compound & symmetry & case & functional & remark & result & experimental value \\
\hline
PdAu3Al & C2/m & - & DFT-r2SCAN & - & cell length a 12.04 Å; unit-cell parameter b 2.938 Å; c lattice constant 9.367 Å; density 14.68 g/cm3; nearest-neighbor distance averaged over all atoms 2.629 Å; angle β between the conventional lattice vectors a and c 98.49 degrees & - \\
Ag2Ga2Se3Po & C2 & Se-site Cl (Cl_Se) (site 1 of 2), 1/12 substitution & DFT-HSE06 & - & theoretical maximum gap around the Fermi energy 0.826 eV; theoretical E_LUMO − E_HOMO 0.000 eV & - \\
K2CuCoH6 & - & (11-20) surface slab, thickness t ≈ 11 Å (ordered-cell indices), Br substitution at the outermost H sites & HISS & - & theoretical minimum vertical band gap 2.165 eV & - \\
AcOH (110) surface & F-43m & t_film = 10.3 Å & SCAN & - & theoretical electronic band gap 3.61 eV & - \\
AgInHfS3 & Cmcm & (010) surface, 22.5 Å film & DFT-PBEsol & - & E_vac − E_VBM 4.91 eV & - \\
SrInB2O6 & R-3 & B-site Al (Al_B), 1/8 substitution & DFT-HSE06 & doubtful: it includes the strain energy of another functional's geometry & substitution energy -0.20 eV & - \\
ScTi2Ru3 (101) surface & P4/mmm & t_film = 11.7 Å & r2SCAN+SOC & - & surface formation energy 2.69 J/m^2 & - \\
tungsten mononitride (WN) & Pm-3m & (110) face, t_film = 12.5 Å & DFT-r2SCAN & - & nearest-neighbor distance averaged over all atoms 1.958 Å; separation of the film's two opposite outermost atomic planes 11.21 Å; minimum nearest-neighbour distance 1.874 Å & - \\
LaTi2Rh2 & I4/mmm & neutral Ti vacancy defect (Vac_Ti), 25-atom cell, μi = μi(pure element) & PET-OMat-S (machine-learned potential) & - & E_f 2.01 eV & - \\
Zr5Ru4Cu (101) surface & P4/mmm & t_film = 12.6 Å & PET-OMAD-S (machine-learned potential) & - & surface formation energy 2.45 J/m^2 & - \\
Mg2Au2Ag3 & C2/m & (100) surface, 13.2 Å film & MS0 & - & average DOS within approximately ±0.2 eV of the Fermi level 0.273 states/eV per atom & - \\
Pt2GeBi & Pbcm & - & DFT-r2SCAN & doubtful: it includes the strain energy of another functional's geometry & E_f -0.34 eV atom⁻¹ & - \\
ordered Rb2AgAsSe0.5S3.5 & P1 & dopants on mutually distant sites & AM05 & doubtful: it includes the strain energy of another functional's geometry & defect–defect interaction energy (negative if attractive) 0.000 eV & - \\
Cr2NiB2 & Immm & Ni-site Pt (Pt_Ni), 1/7 substitution & DFT-HSE06 & - & substitution energy 1.14 eV & - \\
BaZn2AlGe (100) surface & I4mm & t_film = 11.1 Å & DFT-r2SCAN & - & average DOS within approximately ±0.2 eV of the Fermi level 0.319 states/eV per atom & - \\
Hf2Al & I4/mcm & - & BLYP & doubtful: it includes the strain energy of another functional's geometry & E_f -0.24 eV atom⁻¹ & - \\
Sc6Al2PO11 & P1 & intermediate defect pair & DFT-HSE06 & - & cell length a 8.540 Å; unit-cell parameter b 8.551 Å; c lattice constant 8.602 Å; shortest P–P distance 2.199 Å & - \\
ordered YNi2Sn0.5Ge1.5 & P-4m2 & - & HISS & - & average DOS within approximately ±0.4 eV of the Fermi level 0.360 states/eV per atom & - \\
Rb2PdPtO4 & Amm2 & (010) surface, 7.3 Å film & SevenNet-l3i5 (machine-learned potential) & - & surface formation energy 0.17 J/m^2 & - \\
benitoite-type BaSi4O9 & - & Si-site Sb (Sb_Si) (6-fold site), 1/8 substitution & DFT-r2SCAN & doubtful & substitution energy 5.74 eV & - \\
PtPdAgGa & P4mm & - & DFT-PBEsol & - & average DOS within approximately ±0.4 eV of the Fermi level 0.263 states/eV per atom; VRH shear modulus G 55.45 GPa; Young's modulus E in the Hill approximation 150.3 GPa; C11 251.9 GPa; C12 121.2 GPa; C13 151.3 GPa & - \\
purple plague (AuAl2) & - & Au-site Ga (Ga_Au), 5% Ga-doped & DFT-HSE06 & - & average DOS within approximately ±0.4 eV of the Fermi level 0.245 states/eV per atom & - \\
La2FeSnO6 (11-20) surface & R-3 & t_film = 5.8 Å & PET-OMat-S (machine-learned potential) & not the ground state & surface formation energy 0.76 J/m^2 & - \\
chromium selenide bromide (CrSeBr) & P3m1 & free-standing 2D crystal, 2-layer & rMS-RPBEl & - & maximum local spin moment 3.173 Bohr magnetons & - \\
Ti4Nb3Pd & Pmmm & neutral Pd-on-Nb antisite (site 1 of 2), 32-atom cell, from the pure elements & DFT-PBEsol & - & E_f -1.60 eV & - \\
PdGeSe4 & P2/m & free-standing 2D crystal, 2-layer & HSE06+D3(BJ) & - & theoretical electronic band gap 0.71 eV & - \\
Y2Pd3AgAl4 & C222 & Pd-site Pt (Pt_Pd) (4-fold site), 1/9 substitution & PET-MAD-S 1.6 (machine-learned potential) & - & substitution energy -0.68 eV & - \\
ScZnGaO4 & Imma & - & DFT (LDA) & - & theoretical maximum gap around the Fermi energy 2.663 eV; theoretical E_LUMO − E_HOMO 2.663 eV & - \\
titanium disulfide (TiS2) & I4/m & - & DD-r2SCANH & - & theoretical maximum gap around the Fermi energy 0.898 eV; theoretical E_LUMO − E_HOMO 0.898 eV & TiS2 (C6, P-3m1): optical gap 0.7 eV (298 K, Ti1+xS2, x near 0) \\
Ca5P3H & P63/mcm & neutral H vacancy, 36-atom cell & DFT-r2SCAN & - & total spin moment ms of the cell 1 Bohr magnetons; maximum local spin moment 0.034 Bohr magnetons & - \\
HfZr2TiS2O6 & C2 & - & CAM-B3LYP & - & theoretical electronic band gap 5.14 eV & - \\
CrCo4 (001) surface & I4/m & t_film = 3.4 Å & DFT-r2SCAN & doubtful: the cells may be in different spin or electronic states, so their differences needn't come from the stated change & surface formation energy 2.29 J/m^2 & - \\